Calculated properties

titanium tantalum sulfide (Ti3TaS8) in R-3m, #166 by r2SCAN+rVV10 => interband ε2 (0.5 eV) 0.90, interband ε2 (0.75 eV) 2.7, interband ε2 (1 eV) 7.4, interband ε2 (1.25 eV) 7.0, interband ε2 (1.5 eV) 8.2, interband ε2 (2 eV) 16